DFT results

| crystal | case | method | remark | thermodynamic energy threshold E_thr at 0 K [eV] |
|---|---|---|---|---|
| gas-phase dissociative ionization e⁻ + Rh(allyl)3 → Rh(allyl)2 + allyl⁺ + 2 e⁻ | - | ωB97M-V//ωB97X-D3(BJ) | not checked against measurements | 10.04 |
| electron-impact ion-pair formation from gas-phase BrF3 giving BrF2⁺ and F⁻ | - | B2GP-PLYP-D3(BJ)//ωB97X-D3(BJ) | not checked against measurements | 9.48 |
| the gas-phase dissociative ionization e⁻ + CoI(CO) → CoI⁺ + CO + 2 e⁻ | - | ωB97M-V//ωB97X-D3(BJ) | not checked against measurements | 9.93 |
| electron-impact ion-pair formation from gas-phase SiHI giving SiH⁺ and I⁻ | - | CCSD(T)//ωB97X-D3(BJ) | not checked against measurements | 7.92 |
| the gas-phase dissociative electron attachment e⁻ + SiMe2(NMe2)2 → SiMe(NMe2)2⁻ + CH3 | - | B2GP-PLYP-D3(BJ)//ωB97X-D3(BJ) | not checked against measurements | 2.99 |
| gas-phase electron–BHI2 collision process yielding the BHI⁺ fragment ion, a neutral I atom and 2 free electrons | - | r2SCAN-D4//ωB97X-D3(BJ) | not checked against measurements | 10.91 |
| electron-impact ion-pair formation from gas-phase PtCl2 giving PtCl⁺ and Cl⁻ | - | CCSD(T)//ωB97X-D3(BJ) | not checked against measurements | 9.58 |
| electron ionization of gaseous SiH(OH) with neutral loss of SiH to leave OH⁺ and 2 free electrons | - | r2SCAN-D4//ωB97X-D3(BJ) | not checked against measurements | 17.97 |
| gas-phase dissociative ionization e⁻ + SiHMe2 → SiMe2⁺ + H + 2 e⁻ | - | CCSD(T)//ωB97X-D3(BJ) | not checked against measurements | 10.63 |
| gas-phase electron–SiF3(OH) collision process yielding the SiF2(OH)⁺ fragment ion, a neutral F atom and 2 free electrons | - | B2GP-PLYP-D3(BJ)//ωB97X-D3(BJ) | not checked against measurements | 15.17 |
| dissociative electron ionisation of an isolated CH3F molecule giving neutral CH2F, H⁺ and 2 outgoing electrons | - | ωB97M-V//ωB97X-D3(BJ) | - | 17.72 |
| loss of neutral RhH(OAc) on electron ionization of gaseous RhH(OAc)2 to leave a rearranged OAc⁺ cation and 2 free electrons | - | B2GP-PLYP-D3(BJ)//ωB97X-D3(BJ) | not checked against measurements | 11.77 |
| gas-phase ion-pair formation e⁻ + SiH3(CH2tBu) → SiH3⁻ + CH2tBu⁺ (rearranged) + e⁻ | - | CCSD(T)//ωB97X-D3(BJ) | not checked against measurements | 8.85 |
| dissociative electron attachment to gas-phase TaCl2 yielding Cl⁻ and TaCl | - | PBE0-D3(BJ)//ωB97X-D3(BJ) | not checked against measurements; includes a large, rough spin-orbit shift; a ground state's spin is unsure | 1.76 |
| gas-phase dissociative ionization e⁻ + GeCl2(thf) → GeCl2⁺ + THF + 2 e⁻ | thf: tetrahydrofuran | B2GP-PLYP-D3(BJ)//ωB97X-D3(BJ) | not checked against measurements | 10.95 |
| gas-phase ion-pair formation e⁻ + Y(vinyl)Cl2 → Y(vinyl)Cl⁺ + Cl⁻ + e⁻ | - | PBE0-D3(BJ)//ωB97X-D3(BJ) | not checked against measurements | 7.72 |
| electron ionization of gaseous CH2CN with neutral loss of CN to leave CH2⁺ and 2 free electrons | parent molecule: cyanomethyl radical | ωB97M-V//ωB97X-D3(BJ) | not checked against measurements | 16.45 |
| the gas-phase dissociative electron attachment e⁻ + NsBu2 → CH3CH2CH(CH3)NC(CH3)CH2CH3 + H⁻ | parent molecule: di-sec-butylaminyl radical | CCSD(T)//ωB97X-D3(BJ) | not checked against measurements | 0.47 |
| dissociative electron ionization of gaseous Rh(allyl) to the allyl cation, a neutral rhodium atom and 2 electrons | - | CCSD(T)//ωB97X-D3(BJ) | not checked against measurements; some of this molecule's thresholds have a large triples correction; a ground state's spin is unsure; an atom's spin-orbit lowering may be too small | 11.36 |
| the gas-phase dissociative ionization e⁻ + TiCl4(SMe2) → TiCl3(SMe2)⁺ + Cl + 2 e⁻ | - | r2SCAN-D4//ωB97X-D3(BJ) | not checked against measurements | 10.45 |
| the gas-phase dissociative electron attachment e⁻ + RuF2(CO) → RuF(CO)⁻ + F | - | PBE0-D3(BJ)//ωB97X-D3(BJ) | not checked against measurements | 1.95 |
| gas-phase dissociative ionization e⁻ + AlH3(OMe2) → AlH3 + Me2O⁺ + 2 e⁻ | - | PBE0-D3(BJ)//ωB97X-D3(BJ) | not checked against measurements | 10.53 |
| gas-phase electron–FeF(CO)2 collision process yielding the Fe(CO)2⁺ fragment ion, a neutral F atom and 2 free electrons | - | CCSD(T)//ωB97X-D3(BJ) | not checked against measurements; a ground state's spin is unsure; spin-contaminated | 11.54 |
| gas-phase dissociative ionization e⁻ + AlH2(NMe2) → AlH2 + NMe2⁺ + 2 e⁻ | - | r2SCAN-D4//ωB97X-D3(BJ) | not checked against measurements; a ground state's spin is unsure; the ion is taken intact, though it has a lower isomer | 12.38 |